Calculated properties

[GGA-PBEsol] monoclinic Li4TiSnO6 (C2/m) (remark: doubtful: the cell and its end members may not have kept one structure): energy of mixing ΔE_mix (reference states: Li2SnO3 and Li2TiO3, both in space group Cmmm) = 25.40 meV atom⁻¹